When potassium at an interstitial site in carbon (C) [No. 227] is calculated with DD-RSH-CAM (remark: this charge state isn't settled), the r$_{min}$(K–C), charge state q = -1 is 1.85 Å and the r$_{min}$(K–C), charge state q = -2 is 1.88 Å.